product-side complex of the gas-phase protolysis Nb(N(CH<sub>3</sub>)<sub>2</sub>)5 + N<sub>2</sub>H<sub>4</sub> = Nb(N(CH<sub>3</sub>)<sub>2</sub>)4(NH<sub>2</sub>NH) + HN(CH<sub>3</sub>)<sub>2</sub>, spin-zero state by ωB97X-D3(BJ) → H–N separation for the bond created by the reaction 1.03 Å, H-N MBO (bond formed on reaction) 0.90
the product complex of the gas-phase protolysis Mo(N(CH3)2)4 + CH3CH(CH3)OH → Mo(CH3CH(CH3)O)(N(CH3)2)3 + HN(CH3)2, singlet by ωB97X-D3(BJ) → H–N separation for the bond created by the reaction 1.01 Å, H-N MBO (bond formed on reaction) 0.93
the transition state of the gas-phase protolysis Si(CH3)3(N(CH3)2) + CH3CH2OH → Si(CH3)3(OCH2CH3) + HN(CH3)2, singlet path by ωB97X-D3(BJ) → H···N separation in the nascent bond 1.13 Å, Mayer bond order of the forming H-N bond 0.65